We ran HSE06 on N on As's site next to O on As's site in zinc-blende GaAs (space group F-43m) (charge 0, spin 1/2, about Cs symmetry, nucleus: As with 4 Ga at 2.45 to 2.48 Å, 5.65 Å from the atom with the most spin) (remark: this charge is never the stable one) and found that its quadrupole coupling constant e²qQ/h of ⁷⁵As is 16.7 MHz, its EFG asymmetry (Vxx − Vyy)/Vzz is 0.12, its net spin within the atom's Voronoi cell is 0.015 electrons, its site-projected net spin of s character (PAW sphere) is 0.001 electrons and its p-orbital spin population in the atom's PAW sphere is 0.008 electrons.